| compound | space group | functional | calculated band gap [eV] |
|---|---|---|---|
| Na2InAlSn4 | Cc | r2SCAN+rVV10 | 0.58 |